DFT results

Compound, Case, Functional, Remark, Trap charge state in equilibrium with EF at Ev of 4H-SiC [e], Stable charge state at the CBM of 4H-SiC [e]
Al-on-Si substitutional center near the interface of SiO2 with the polar basal planes of 4H-SiC, "4H-SiC(0001) Si-face/SiO2, interface no. 1, 0.6 Å on the semiconductor side", DFT-HSE06, one site in one model; shallow levels aren't counted, 0.00, -1